RhAsO (space group P213); DFT (PBE); calculated lowest direct bandgap: 1.51 eV
NbSeS3 (space group #1); hybrid DFT (HSE06); calculated lowest direct bandgap: 1.40 eV